Computed values

We ran SevenNet-0 (machine-learned potential) on GeN4Si2 [No. 11] (under biaxial strain of +2% in the (001) plane, other dimensions fixed) and found that its ΔE vs. the undeformed cell is 12.93 meV/atom and its mean biaxial stress (tension positive) is 8.838 GPa. When Hg4Cr2As3I3 [Pm] (+0.75% biaxial strain in the (100) plane) is calculated with PET-OMat-S (machine-learned potential), the ΔE vs. the undeformed cell is 0.312 meV/atom and the mean biaxial stress (tension positive) is 0.202 GPa. We ran PBE+D3(BJ) on W2MoS3Se3 [Cm] (-1.6% biaxial strain in the (001) plane) and found that its ΔE vs. the undeformed cell is 5.090 meV/atom and its mean biaxial stress (tension positive) is -2.645 GPa. When Heusler Fe2MnSi ([111] axis strained uniaxially by -1%) is calculated with PET-OMat-S (machine-learned potential), the ΔE vs. the undeformed cell is 1.549 meV/atom and the uniaxial normal stress (compression negative) is -4.490 GPa. We ran PBEsol on Co6Ge3Si3Zr [No. 187] (+0.8% equibiaxial strain in (0001)) and found that its ΔE vs. the undeformed cell is 1.743 meV/atom and its mean biaxial stress (tension positive) is 2.954 GPa. When tetradymite-type Sb2SeTe2 (+2% equibiaxial strain in (0001)) is calculated with LDA, the ΔE vs. the undeformed cell is 5.421 meV/atom and the mean biaxial stress (tension positive) is 1.563 GPa. When Cd2Ta2O7 [Fd-3m] (+3% uniaxial strain along [110]) is calculated with PBEsol, the ΔE vs. the undeformed cell is 7.429 meV/atom and the uniaxial normal stress (compression negative) is 6.349 GPa. When TiGeO4 [Cmmm] (-0.8% biaxial strain in the (001) plane) is calculated with PET-OMat-S+D3(BJ) (machine-learned potential), the ΔE vs. the undeformed cell is 1.449 meV/atom and the mean biaxial stress (tension positive) is -2.946 GPa. We ran GFN1-xTB (tight binding) on Ge2SiSn [No. 25] (-1% equibiaxial strain in (010)) and found that its ΔE vs. the undeformed cell is 1.634 meV/atom and its mean biaxial stress (tension positive) is -0.980 GPa. When ScTiC2 [R-3m] (+1% uniaxial strain along [0001]) is calculated with SevenNet-l3i5 (machine-learned potential), the ΔE vs. the undeformed cell is 1.178 meV/atom and the uniaxial normal stress (compression negative) is 3.329 GPa. We ran PET-OMat-S (machine-learned potential) on Cd3SSeTe [No. 156] (+3% equibiaxial strain in (0001)) and found that its ΔE vs. the undeformed cell is 12.44 meV/atom and its mean biaxial stress (tension positive) is 2.105 GPa. We ran MEAM (force field) on Fe3Co2 [Fmmm] (+2% biaxial strain in the (100) plane) and found that its ΔE vs. the undeformed cell is 5.376 meV/atom and its mean biaxial stress (tension positive) is 3.778 GPa. When Li4ScNbN4 [P2/m] (-3% uniaxial strain along [100]) is calculated with PET-MAD-S 1.6 (machine-learned potential), the ΔE vs. the undeformed cell is 5.598 meV/atom and the uniaxial normal stress (compression negative) is -6.593 GPa. When CoNi2Si6 [No. 164] ([0001] axis strained uniaxially by +1.2%) is calculated with GFN1-xTB (tight binding), the ΔE vs. the undeformed cell is 0.848 meV/atom and the uniaxial normal stress (compression negative) is 1.341 GPa. We ran r2SCAN on GePt2SiTi2 [No. 31] ([010] axis strained uniaxially by -0.5%) and found that its ΔE vs. the undeformed cell is 0.303 meV/atom and its uniaxial normal stress (compression negative) is -1.036 GPa. We ran MACE-MPA-0 (machine-learned potential) on Ru6PdNiSi4 [Pm] (-2.25% biaxial strain in the (001) plane) and found that its ΔE vs. the undeformed cell is 13.10 meV/atom and its mean biaxial stress (tension positive) is -7.399 GPa. When Al2AsP [No. 160] (under biaxial strain of +4.5% in the (0001) plane, other dimensions fixed) is calculated with PET-MAD-S 1.6 (machine-learned potential), the ΔE vs. the undeformed cell is 45.62 meV/atom and the mean biaxial stress (tension positive) is 6.877 GPa. When an ultrathin sheet of PtSnTe4 (biaxially strained in plane by +2.4%) is calculated with PBEsol, the ΔE vs. the undeformed cell is 10.48 meV/atom and the mean in-plane 2D stress (positive = tensile) is 1.464 N/m. When β-NaS (-3% equibiaxial strain in (11-20)) is calculated with PBE+D3, the ΔE vs. the undeformed cell is 7.022 meV/atom and the mean biaxial stress (tension positive) is -1.665 GPa. We ran SevenNet-0 (machine-learned potential) on CoMn2NiP2 [No. 11] (strained +3% in shear between [001] and [010]) and found that its ΔE vs. the undeformed cell is 1.994 meV/atom and its σ_shear is 1.889 GPa. When PbMg2I6 [R3m] (-0.8% uniaxial strain along [0001]) is calculated with PBE+D3(BJ), the ΔE vs. the undeformed cell is 0.151 meV/atom and the uniaxial normal stress (compression negative) is -0.162 GPa. We ran PBE+D3 on As5Ga3In2 [No. 5] ([100] axis strained uniaxially by -1.2%) and found that its ΔE vs. the undeformed cell is 0.810 meV/atom and its uniaxial normal stress (compression negative) is -0.870 GPa. When Cs2MnS2 [No. 72] ([001] axis strained uniaxially by -1.5%) is calculated with PET-OMat-S+D3(BJ) (machine-learned potential), the ΔE vs. the undeformed cell is 1.005 meV/atom and the uniaxial normal stress (compression negative) is -0.675 GPa. When CoNi2RuSi8 [No. 65] (+2.25% equibiaxial strain in (001)) is calculated with GFN1-xTB (tight binding), the ΔE vs. the undeformed cell is 5.466 meV/atom and the mean biaxial stress (tension positive) is 2.406 GPa. When CoNiO2 [No. 166] (+1.5% equibiaxial strain in (0001)) is calculated with rigid-ion Morse (force field), the ΔE vs. the undeformed cell is 2.679 meV/atom and the mean biaxial stress (tension positive) is 2.091 GPa. We ran PET-MAD-S 1.6+D3(BJ) (machine-learned potential) on BiSb3Te6 [No. 160] ([1-100] axis strained uniaxially by -1.2%) and found that its ΔE vs. the undeformed cell is 0.673 meV/atom and its uniaxial normal stress (compression negative) is -0.553 GPa. We ran PBE on SnGeSe2 [R-3m] (-0.5% biaxial strain in the (0001) plane) and found that its ΔE vs. the undeformed cell is 0.355 meV/atom and its mean biaxial stress (tension positive) is -0.449 GPa. We ran CHGNet 0.3.0 (machine-learned potential) on CdO3Zn2 [No. 8] ([100] axis strained uniaxially by +1.5%) and found that its ΔE vs. the undeformed cell is 0.711 meV/atom and its uniaxial normal stress (compression negative) is 1.116 GPa. When O8SiSn3 [No. 148] ([11-20] axis strained uniaxially by +2%) is calculated with rigid-ion Morse (force field), the ΔE vs. the undeformed cell is 3.426 meV/atom and the uniaxial normal stress (compression negative) is 5.220 GPa. We ran MACE-MPA-0 (machine-learned potential) on Ba2O9SrTi3 [No. 99] (+3% equibiaxial strain in (100)) and found that its ΔE vs. the undeformed cell is 11.87 meV/atom and its mean biaxial stress (tension positive) is 4.430 GPa. When Ge2NiPd3Si2 [No. 6] ([100] axis strained uniaxially by +0.75%) is calculated with MACE-MPA-0 (machine-learned potential), the ΔE vs. the undeformed cell is 0.329 meV/atom and the uniaxial normal stress (compression negative) is 0.951 GPa. We ran SevenNet-0 (machine-learned potential) on alpha-Ti [No. 194] (-1.6% equibiaxial strain in (0001)) and found that its ΔE vs. the undeformed cell is 1.887 meV/atom and its mean biaxial stress (tension positive) is -1.015 GPa.